Simulation summary

r2SCAN + a Boltzmann size-effect model predicts that B2 MgRh (monocrystalline with (001) top facet, current flow along [100], zero surface specularity) (remark: not checked against measurements; its bulk resistivity comes from a calculation that missed its lab check) has a resistivity of a 5 nm wide square wire at 295 K of 16.8 micro-ohm cm, a resistivity of a 10 nm wide square wire at 295 K of 10.6 micro-ohm cm and a resistivity of a 20 nm wide square wire at 295 K of 7.37 micro-ohm cm.
r2SCAN + a Boltzmann size-effect model predicts that half-Heusler MgPdSb (F4̄3m) ((001) single crystal, in-plane transport perpendicular to [110], fully diffuse surface scattering (p = 0)) (remark: not checked against measurements; its bulk resistivity comes from a calculation that missed its lab check) has a resistivity of a 5 nm wide square wire at 295 K of 34.7 micro-ohm cm, a resistivity of a 10 nm wide square wire at 295 K of 22.0 micro-ohm cm and a resistivity of a 20 nm wide square wire at 295 K of 15.7 micro-ohm cm.
r2SCAN + a Boltzmann size-effect model predicts that nickeline (NiAs) (P6₃/mmc) (monocrystalline with (0001) top facet, current flow along [112̄0], zero surface specularity) (remark: not checked against measurements; its bulk resistivity comes from a calculation that missed its lab check; the lattice has imaginary phonons at 295 K in one or more functionals) has a resistivity of a 5 nm wide square wire at 295 K of 35.6 micro-ohm cm, a resistivity of a 10 nm wide square wire at 295 K of 24.9 micro-ohm cm and a resistivity of a 20 nm wide square wire at 295 K of 19.7 micro-ohm cm.
r2SCAN + a Boltzmann size-effect model predicts that α-MoSi₂ ((001) single crystal, in-plane transport perpendicular to [100], fully diffuse surface scattering (p = 0)) (remark: not checked against measurements; its bulk resistivity comes from a calculation that missed its lab check) has a resistivity of a 5 nm wide square wire at 295 K of 105 micro-ohm cm, a resistivity of a 10 nm wide square wire at 295 K of 64.3 micro-ohm cm and a resistivity of a 20 nm wide square wire at 295 K of 42.1 micro-ohm cm.
r2SCAN + a Boltzmann size-effect model gives Ni₃Sb (Pmmn) (top-surface normal (101), J ∥ [010], single crystal, p = 0, b > a setting) (remark: not checked against measurements; its bulk resistivity comes from a calculation that missed its lab check) a resistivity of a 5 nm wide square wire at 295 K of 42.4 micro-ohm cm, a resistivity of a 10 nm wide square wire at 295 K of 28.6 micro-ohm cm and a resistivity of a 20 nm wide square wire at 295 K of 21.6 micro-ohm cm.
r2SCAN + a Boltzmann size-effect model predicts that D022 Al3Hf (I4/mmm) ((110) top surface, current along [1-11], single crystal with fully diffuse surfaces, D022 structure) (remark: not checked against measurements; its bulk resistivity comes from a calculation that missed its lab check) has a resistivity of a 5 nm wide square wire at 295 K of 40.2 micro-ohm cm, a resistivity of a 10 nm wide square wire at 295 K of 24.8 micro-ohm cm and a resistivity of a 20 nm wide square wire at 295 K of 17.0 micro-ohm cm.
PBEsol + a Boltzmann size-effect model gives MoPt₂ (Immm) ((011) single crystal, in-plane transport perpendicular to [100], fully diffuse surface scattering (p = 0)) (remark: not checked against measurements; its bulk resistivity comes from a calculation that missed its lab check; the lattice has imaginary phonons at 295 K in one or more functionals) a resistivity of a 5 nm wide square wire at 295 K of 54.9 micro-ohm cm, a resistivity of a 10 nm wide square wire at 295 K of 38.9 micro-ohm cm and a resistivity of a 20 nm wide square wire at 295 K of 30.9 micro-ohm cm.
r2SCAN + a Boltzmann size-effect model predicts that LuPd₂Si₂ (I4/mmm) ((101) single crystal, in-plane transport perpendicular to [010], fully diffuse surface scattering (p = 0)) (remark: not checked against measurements; its bulk resistivity comes from a calculation that missed its lab check) has a resistivity of a 5 nm wide square wire at 295 K of 24.1 micro-ohm cm, a resistivity of a 10 nm wide square wire at 295 K of 17.6 micro-ohm cm and a resistivity of a 20 nm wide square wire at 295 K of 14.3 micro-ohm cm.
r2SCAN + a Boltzmann size-effect model predicts that β-LiAl (Fd-3m) (averaged over orientations, single crystal with fully diffuse surfaces) (remark: not checked against measurements; its bulk resistivity comes from a calculation that missed its lab check) has a resistivity of a 5 nm wide square wire at 295 K of 126 micro-ohm cm, a resistivity of a 10 nm wide square wire at 295 K of 83.1 micro-ohm cm, a resistivity of a 20 nm wide square wire at 295 K of 60.8 micro-ohm cm and a resistivity of a 50 nm wide square wire at 295 K of 47.1 micro-ohm cm.
r2SCAN + a Boltzmann size-effect model predicts that beta1-NiZn (P4/mmm) ((110) top surface, current in that plane and perpendicular to [001], single crystal with fully diffuse surfaces) (remark: not checked against measurements; its bulk resistivity comes from a calculation that missed its lab check) has a resistivity of a 5 nm wide square wire at 295 K of 36.8 micro-ohm cm, a resistivity of a 10 nm wide square wire at 295 K of 20.5 micro-ohm cm and a resistivity of a 20 nm wide square wire at 295 K of 12.4 micro-ohm cm.
r2SCAN + a Boltzmann size-effect model predicts that CrB-type YSi ((101) single crystal, in-plane transport perpendicular to [101̄], fully diffuse surface scattering (p = 0)) (remark: not checked against measurements; its bulk resistivity comes from a calculation that missed its lab check) has a resistivity of a 5 nm wide square wire at 295 K of 127 micro-ohm cm, a resistivity of a 10 nm wide square wire at 295 K of 80.6 micro-ohm cm and a resistivity of a 20 nm wide square wire at 295 K of 57.8 micro-ohm cm.
r2SCAN+SOC + a Boltzmann size-effect model predicts that CaCu5-type SrCu5 (P6/mmm) (averaged over orientations, single crystal with fully diffuse surfaces) (remark: not checked against measurements; its bulk resistivity comes from a calculation that missed its lab check) has a resistivity of a 5 nm wide square wire at 295 K of 37.0 micro-ohm cm, a resistivity of a 10 nm wide square wire at 295 K of 24.2 micro-ohm cm, a resistivity of a 20 nm wide square wire at 295 K of 17.7 micro-ohm cm and a resistivity of a 50 nm wide square wire at 295 K of 13.7 micro-ohm cm.
RPBE + a Boltzmann size-effect model gives V₃B₄ (Immm) (monocrystalline, zero surface specularity, mean over crystallographic orientations) (remark: not checked against measurements; its bulk resistivity comes from a calculation that missed its lab check) a resistivity of a 5 nm wide square wire at 295 K of 29.1 micro-ohm cm, a resistivity of a 10 nm wide square wire at 295 K of 19.7 micro-ohm cm, a resistivity of a 20 nm wide square wire at 295 K of 15.0 micro-ohm cm and a resistivity of a 50 nm wide square wire at 295 K of 12.3 micro-ohm cm.
r2SCAN + a Boltzmann size-effect model gives face-centered cubic Ir ((110) single crystal, in-plane transport perpendicular to [11̄0], fully diffuse surface scattering (p = 0)) (remark: not checked against measurements) a resistivity of a 5 nm wide square wire at 295 K of 13.7 micro-ohm cm, a resistivity of a 10 nm wide square wire at 295 K of 9.06 micro-ohm cm and a resistivity of a 20 nm wide square wire at 295 K of 6.75 micro-ohm cm.
r2SCAN + a Boltzmann size-effect model gives C49-TiSi₂ (monocrystalline with (110) top facet, current flow along [001], zero surface specularity) (remark: not checked against measurements; its bulk resistivity comes from a calculation that missed its lab check) a resistivity of a 5 nm wide square wire at 295 K of 42.4 micro-ohm cm, a resistivity of a 10 nm wide square wire at 295 K of 27.6 micro-ohm cm and a resistivity of a 20 nm wide square wire at 295 K of 20.1 micro-ohm cm.
r2SCAN + a Boltzmann size-effect model gives CaCo2Si2 (I4/mmm) (averaged over orientations, single crystal with fully diffuse surfaces) (remark: not checked against measurements; its bulk resistivity comes from a calculation that missed its lab check) a resistivity of a 5 nm wide square wire at 295 K of 45.0 micro-ohm cm, a resistivity of a 10 nm wide square wire at 295 K of 28.5 micro-ohm cm, a resistivity of a 20 nm wide square wire at 295 K of 20.0 micro-ohm cm and a resistivity of a 50 nm wide square wire at 295 K of 15.0 micro-ohm cm.
r2SCAN + a Boltzmann size-effect model gives Al₈Mo₃ (C2/m) ((110) single crystal, in-plane transport perpendicular to [11̄0], fully diffuse surface scattering (p = 0)) (remark: not checked against measurements; its bulk resistivity comes from a calculation that missed its lab check; it has a gap in HSE06, so may be no metal) a resistivity of a 5 nm wide square wire at 295 K of 995 micro-ohm cm, a resistivity of a 10 nm wide square wire at 295 K of 603 micro-ohm cm and a resistivity of a 20 nm wide square wire at 295 K of 396 micro-ohm cm.
r2SCAN + a Boltzmann size-effect model predicts that ScGe₂ (Cmcm) ((110) single crystal, in-plane transport perpendicular to [001], fully diffuse surface scattering (p = 0)) (remark: not checked against measurements; its bulk resistivity comes from a calculation that missed its lab check) has a resistivity of a 5 nm wide square wire at 295 K of 71.0 micro-ohm cm, a resistivity of a 10 nm wide square wire at 295 K of 50.5 micro-ohm cm and a resistivity of a 20 nm wide square wire at 295 K of 40.1 micro-ohm cm.
r2SCAN + a Boltzmann size-effect model gives Pt₇Cu (Fm3̄m) (monocrystalline, zero surface specularity, mean over crystallographic orientations) (remark: not checked against measurements; its bulk resistivity comes from a calculation that missed its lab check) a resistivity of a 5 nm wide square wire at 295 K of 20.6 micro-ohm cm, a resistivity of a 10 nm wide square wire at 295 K of 15.2 micro-ohm cm, a resistivity of a 20 nm wide square wire at 295 K of 12.4 micro-ohm cm and a resistivity of a 50 nm wide square wire at 295 K of 10.8 micro-ohm cm.
r2SCAN+SOC + a Boltzmann size-effect model gives delta-AuSn (P6₃/mmc) (monocrystalline, zero surface specularity, mean over crystallographic orientations) (remark: not checked against measurements; its bulk resistivity comes from a calculation that missed its lab check) a resistivity of a 5 nm wide square wire at 295 K of 35.7 micro-ohm cm, a resistivity of a 10 nm wide square wire at 295 K of 24.1 micro-ohm cm, a resistivity of a 20 nm wide square wire at 295 K of 18.3 micro-ohm cm and a resistivity of a 50 nm wide square wire at 295 K of 15.0 micro-ohm cm.
r2SCAN + a Boltzmann size-effect model gives Li₂PdIn (F4̄3m) ((001) single crystal, in-plane transport perpendicular to [110], fully diffuse surface scattering (p = 0)) (remark: not checked against measurements; its bulk resistivity comes from a calculation that missed its lab check) a resistivity of a 5 nm wide square wire at 295 K of 26.6 micro-ohm cm, a resistivity of a 10 nm wide square wire at 295 K of 17.2 micro-ohm cm and a resistivity of a 20 nm wide square wire at 295 K of 12.5 micro-ohm cm.
RPBE + a Boltzmann size-effect model gives α-Ta (monocrystalline, zero surface specularity, mean over crystallographic orientations) (remark: not checked against measurements) a resistivity of a 5 nm wide square wire at 295 K of 22.4 micro-ohm cm, a resistivity of a 10 nm wide square wire at 295 K of 18.0 micro-ohm cm, a resistivity of a 20 nm wide square wire at 295 K of 15.9 micro-ohm cm and a resistivity of a 50 nm wide square wire at 295 K of 14.7 micro-ohm cm.
r2SCAN + a Boltzmann size-effect model predicts that Li₂MgIn (Fm3̄m) (monocrystalline, zero surface specularity, mean over crystallographic orientations) (remark: not checked against measurements; its bulk resistivity comes from a calculation that missed its lab check) has a resistivity of a 5 nm wide square wire at 295 K of 31.9 micro-ohm cm, a resistivity of a 10 nm wide square wire at 295 K of 20.2 micro-ohm cm, a resistivity of a 20 nm wide square wire at 295 K of 14.3 micro-ohm cm and a resistivity of a 50 nm wide square wire at 295 K of 10.8 micro-ohm cm.
PBEsol + a Boltzmann size-effect model predicts that B2 IrAl (monocrystalline, zero surface specularity, mean over crystallographic orientations) (remark: not checked against measurements; its bulk resistivity comes from a calculation that missed its lab check) has a resistivity of a 5 nm wide square wire at 295 K of 50.8 micro-ohm cm, a resistivity of a 10 nm wide square wire at 295 K of 28.7 micro-ohm cm, a resistivity of a 20 nm wide square wire at 295 K of 17.1 micro-ohm cm and a resistivity of a 50 nm wide square wire at 295 K of 9.37 micro-ohm cm.
r2SCAN+SOC + a Boltzmann size-effect model predicts that B2 PdAl (Pm3̄m) (monocrystalline, zero surface specularity, mean over crystallographic orientations) (remark: not checked against measurements; its bulk resistivity comes from a calculation that missed its lab check) has a resistivity of a 5 nm wide square wire at 295 K of 24.6 micro-ohm cm, a resistivity of a 10 nm wide square wire at 295 K of 16.2 micro-ohm cm, a resistivity of a 20 nm wide square wire at 295 K of 11.9 micro-ohm cm and a resistivity of a 50 nm wide square wire at 295 K of 9.18 micro-ohm cm.
PBEsol + a Boltzmann size-effect model gives LiCu₂Si (Fm3̄m) (monocrystalline, zero surface specularity, mean over crystallographic orientations) (remark: not checked against measurements; its bulk resistivity comes from a calculation that missed its lab check) a resistivity of a 5 nm wide square wire at 295 K of 22.7 micro-ohm cm, a resistivity of a 10 nm wide square wire at 295 K of 14.0 micro-ohm cm, a resistivity of a 20 nm wide square wire at 295 K of 9.48 micro-ohm cm and a resistivity of a 50 nm wide square wire at 295 K of 6.77 micro-ohm cm.
r2SCAN + a Boltzmann size-effect model predicts that Ni₅Ga₃ (Cmmm) (top-surface normal (100), J ∥ [001], single crystal, p = 0, b > a setting) (remark: not checked against measurements; its bulk resistivity comes from a calculation that missed its lab check) has a resistivity of a 5 nm wide square wire at 295 K of 34.2 micro-ohm cm, a resistivity of a 10 nm wide square wire at 295 K of 23.9 micro-ohm cm and a resistivity of a 20 nm wide square wire at 295 K of 18.3 micro-ohm cm.
r2SCAN + a Boltzmann size-effect model gives h-Al₂Ti (top-surface normal (110), J ∥ [001], single crystal, p = 0, b > a setting) (remark: not checked against measurements; its bulk resistivity comes from a calculation that missed its lab check) a resistivity of a 5 nm wide square wire at 295 K of 66.3 micro-ohm cm, a resistivity of a 10 nm wide square wire at 295 K of 44.6 micro-ohm cm and a resistivity of a 20 nm wide square wire at 295 K of 33.2 micro-ohm cm.
RPBE + a Boltzmann size-effect model gives Ni₂ZrAl (Fm3̄m) (monocrystalline with (111) top facet, current flow along [101̄], zero surface specularity) (remark: not checked against measurements; its bulk resistivity comes from a calculation that missed its lab check; the lattice has imaginary phonons at 295 K in one or more functionals) a resistivity of a 5 nm wide square wire at 295 K of 82.4 micro-ohm cm, a resistivity of a 10 nm wide square wire at 295 K of 70.4 micro-ohm cm and a resistivity of a 20 nm wide square wire at 295 K of 64.7 micro-ohm cm.
r2SCAN + a Boltzmann size-effect model predicts that hcp Ca (P63/mmc) ((10-10) top surface, current along [-12-10], single crystal with fully diffuse surfaces) (remark: not checked against measurements) has a resistivity of a 5 nm wide square wire at 295 K of 44.3 micro-ohm cm, a resistivity of a 10 nm wide square wire at 295 K of 26.7 micro-ohm cm and a resistivity of a 20 nm wide square wire at 295 K of 17.7 micro-ohm cm.
r2SCAN + a Boltzmann size-effect model gives cubic Laves phase ZrMo₂ ((111) single crystal, in-plane transport perpendicular to [101̄], fully diffuse surface scattering (p = 0)) (remark: not checked against measurements; its bulk resistivity comes from a calculation that missed its lab check) a resistivity of a 5 nm wide square wire at 295 K of 36.8 micro-ohm cm, a resistivity of a 10 nm wide square wire at 295 K of 24.5 micro-ohm cm and a resistivity of a 20 nm wide square wire at 295 K of 18.4 micro-ohm cm.
r2SCAN + a Boltzmann size-effect model gives TiNi2Cu (Pmmn) ((101) top surface, current along [010], single crystal with fully diffuse surfaces, with the a axis shorter than b) (remark: not checked against measurements; its bulk resistivity comes from a calculation that missed its lab check) a resistivity of a 5 nm wide square wire at 295 K of 34.9 micro-ohm cm, a resistivity of a 10 nm wide square wire at 295 K of 23.5 micro-ohm cm and a resistivity of a 20 nm wide square wire at 295 K of 17.7 micro-ohm cm.